DFT results

Hf2NbRh6Zn3 [Immm], -1.5% uniaxial strain along [010] | DFT (PBEsol) (remark: without LO-TO splitting) | highest zone-center phonon frequency 226 cm-1
Al5As4Sb [I-4] | r2SCAN meta-GGA (remark: without LO-TO splitting) | highest zone-center phonon frequency 350 cm-1
RbAg2RhF6 [R-3], +1.6% biaxial strain in the (11-20) plane, other dimensions held | DFT (PBEsol) (remark: without LO-TO splitting) | highest zone-center phonon frequency 489 cm-1
rhombohedral ordered HgSe0.4Te0.6 [R3m], uniaxial strain ∥ [1-100]: +0.75% | SevenNet-l3i5 (machine-learned potential) (remark: without LO-TO splitting) | highest zone-center phonon frequency 156 cm-1
trigonal Zr4Si2CN [P-3m1], ε_biax = -2.25% in the (0001) plane, all other strains zero | HSE06 hybrid DFT (remark: without LO-TO splitting) | highest zone-center phonon frequency 617 cm-1
tetragonal In2MgTe4 [P-42m] | r2SCAN meta-GGA (remark: without LO-TO splitting) | highest zone-center phonon frequency 258 cm-1
orthorhombic CdBa3O4 [Cmmm], using the Ba3SrO4 cell parameters | SOGGA (remark: without LO-TO splitting) | highest zone-center phonon frequency 403 cm-1
CsRbLa2O4 [P-6m2], +3% biaxial strain in the (0001) plane, other dimensions held | r2SCAN meta-GGA (remark: without LO-TO splitting) | highest zone-center phonon frequency 406 cm-1
ZrAuIn2 [P4/mmm] | DFT-LDA (remark: without LO-TO splitting) | highest zone-center phonon frequency 207 cm-1
monoclinic ordered CuZn0.5Cd0.5VO4 [C2/m], +4.5% biaxial strain parallel to (001) | r2SCAN meta-GGA (remark: without LO-TO splitting) | highest zone-center phonon frequency 818 cm-1
Ag2Al2SSe3 [C2], +1.2% uniaxial strain along [100] | DFT (PBEsol) (remark: without LO-TO splitting) | highest zone-center phonon frequency 407 cm-1
tetragonal GaAu2BS4 [I-4] | DFT (PBEsol) (remark: without LO-TO splitting) | highest zone-center phonon frequency 597 cm-1